The reaction H* + H* → H2(g) (recombinative desorption) at the two atoms of one dimer (Si-H and Si-H) on otherwise bare Si0.25Ge0.75(001)-2×1 (A = 2.51 nm² per surface cell) was studied in HSE06-D3(BJ)//r2SCAN+rVV10 (remark: r2SCAN+rVV10 missed its lab check on barriers; one random arrangement of the alloy), where its forward activation energy equals 2.42 eV and its energy barrier of the reverse surface reaction, from adsorbed products equals 0.53 eV. Within ωB97M-V//ωB97X-D3(BJ), the gas-phase dissociative ionization e⁻ + GaMe2(vinyl) → GaMe2 + C2H3⁺ + 2 e⁻ (remark: not checked against measurements) is found to have an Eth (thermochemical, 0 K) of 12.07 eV. aqueous Ge-Si scission with HF2⁻ as the etching species (GeH(OH)2-SiH3 cluster for SiGe) (3 extra explicit H2O, [etchant] = 1 M, direct route, no adduct) was studied in ωB97M-V/SMD//B3LYP-D4 (remark: this method missed its lab check), where its ΔG of the reactant complex vs. separated reactants (25 °C) equals 18.4 kJ mol⁻¹, its Gibbs energy of the first transition state relative to the separated reactants (Ge-F forms, Ge-Si breaks and 2 H transfers, 25 °C) equals 141.5 kJ/mol, its Gibbs free energy change from the separated reactants to the bond-cleaved intermediate bearing a new group on the central atom at 25 °C equals 131.6 kJ mol⁻¹, its relative Gibbs energy of TS2 (3 H transfers, 25 °C, separated reactants = 0) equals 133.5 kJ mol⁻¹ and its product-complex free energy at 25 °C, referenced to the free reactants equals -33.4 kJ mol⁻¹. Within LDA, rock-salt MgO with 2 Be for Mg in 16 formula units (one quasi-random cell, (111) film clamped to the lattice of NbN, space group P1, pseudocubic axes a ≤ b ≤ c) (remark: the same calculation in PBEsol on the r2SCAN+rVV10 structure missed its lab check) is found to have a high-frequency dielectric constant along a of 3.20, an ε∞ along b of 3.21 and an optical dielectric constant along the c axis of 3.23. Hf-doped anatase TiO2 (1 Hf replacing Ti per 8 f.u.) (single-domain P-4 film, (001) orientation, biaxial strain of -2%, a ≤ b along the ideal anatase axes, fixed cell at 0 K) was studied in LDA (remark: the same calculation in r2SCAN+rVV10 missed its lab check), where its isotropic average of the static dielectric tensor equals 33.0, its through-thickness static relative permittivity equals 24.1, its static dielectric constant along a equals 37.5, its b-axis static dielectric constant equals 37.5 and its static dielectric constant along c equals 24.1. polar o-Hf0.5Zr0.5O2 with 6.25% of the cations replaced by Ga and 1.56% of the O sites left vacant as compensation ((001) film, biaxial strain ε = +1%, one quasi-random cation arrangement in a Hf15Zr15Ga2O63 cell) was studied in r2SCAN+rVV10, where its average effective coordination number of Ga equals 4.8, its mean Ga bond length equals 1.959 angstrom, its average effective coordination number of Hf equals 6.6, its mean Hf bond length equals 2.132 angstrom, its average effective coordination number of Zr equals 6.5 and its mean Zr bond length equals 2.141 angstrom. Within r2SCAN-D4//PBE0-D3(BJ), the gas-phase reaction LaCp2F → LaCp2 + F (remark: not checked against measurements) is found to have a bond dissociation energy at 298 K (as an enthalpy) of 644.6 kJ mol⁻¹. An Al atom (in AlCl3; bonded to 3 Cl, and to 2 Si and 2 Ti of the surface) of reacted AlCl3 (inserted into a surface bond) on clean (001) face of TiSi2 in the C54 structure (0.64 nm⁻² coverage) was studied in PBEsol ΔSCF on r2SCAN+rVV10 geometries (remark: not checked against measurements; the thin slab distorts; the surface is metastable, as it has a lower form; other products may be lower), where its ΔEB(Al 2p3/2) relative to Al bound to 3 Cl in AlCl3(g), with the adsorbate-free work function φ added to the Fermi-referenced EB equals -4.26 eV.